{"formula": "AlPSe3", "sg": "R3, no. 146", "case": "2D form, number of layers: 2", "xc": "r²SCAN+D3(BJ)", "mean electron mass [electron masses]": 0.24}
{"formula": "AlIn2Ga3PAs5", "sg": "R3, no. 146", "xc": "HSE06", "computed band gap [eV]": 0.97}
{"formula": "MgHgZn2Se4", "sg": "I-42m, no. 121", "xc": "PBE0", "computed band gap [eV]": 2.52}
{"formula": "LiSnAs(10-11) surface", "sg": "R-3m, no. 166", "case": "7.2 Å thin film", "xc": "LDA", "electron affinity [eV]": 3.42}
{"formula": "gamma-InSe", "sg": "R3m, no. 160", "case": "Cr_Se (site 2 of 2), 1 of 14 replaced", "xc": "MGGAC", "computed widest gap near the Fermi level [eV]": 0.601, "computed gap between filled and empty levels [eV]": 0.000, "expt.": "undoped InSe (rhombohedral, R3m): band gap = 1.32 eV (indirect)"}
{"formula": "Mg6Pd2Cu", "sg": "P-3m1, no. 164", "xc": "vdW-DF3-opt2", "density of states within about 0.2 eV of the Fermi level [states/eV per atom]": 0.361}
{"formula": "Ba2LaTaO6", "sg": "R-3, no. 148", "case": "Fe_Ta, 1 of 4 replaced", "xc": "PBEsol", "substitution energy [eV]": 6.93}
{"formula": "Cr3Ge", "sg": "Pm-3n", "xc": "AM05", "density of states within about 0.4 eV of the Fermi level [states/eV per atom]": 0.749}
{"formula": "Sn2GeTe4", "sg": "P-1, no. 2", "case": "V_Te^× (5-fold site), supercell size: 35 atoms", "xc": "r²SCAN+rVV10+SOC", "density of states within about 0.4 eV of the Fermi level [states/eV per atom]": 0.374}
{"formula": "Hf2ZrSn2S10", "sg": "Cm, no. 8", "case": "2D form, number of layers: 1", "xc": "rVV10", "ionization potential [eV]": 6.73}
{"formula": "HfPt2S2Se4", "sg": "P3m1, no. 156", "case": "V_S^× (next to 3 Hf), supercell size: 36 atoms", "xc": "LDA", "computed gap between filled and empty levels [eV]": 0.000}
{"formula": "CoPdMnNi", "sg": "C2/m, no. 12", "xc": "HSE06", "density of states within about 0.4 eV of the Fermi level [states/eV per atom]": 0.308, "spin polarisation near the Fermi level [%]": -29.71, "largest spin moment on one atom [μB]": 3.805}